{"compound": "Pt5ZnAs", "space_group": "P4/mmm", "method": "r²SCAN+rVV10", "area-averaged γ of the equilibrium crystal shape (ECS) [J/m²]": 1.82, "largest {hkl} Wulff area fraction [%]": 31, "flatness of the Wulff construction": 1.28, "elongation of the Wulff shape": 1, "Wulff shape sphericity Ψ": 0.95, "energy of formation for a particle 5 nanometres in size [eV atom⁻¹]": -0.120}
{"compound": "Ag13Zn2", "space_group": "#12", "method": "r²SCAN+rVV10", "area-averaged γ of the equilibrium crystal shape (ECS) [J/m²]": 1.242, "largest {hkl} Wulff area fraction [%]": 30, "flatness of the Wulff construction": 1.01, "elongation of the Wulff shape": 1, "Wulff shape sphericity Ψ": 0.94, "energy of formation for a particle 5 nanometres in size [eV atom⁻¹]": 0.158}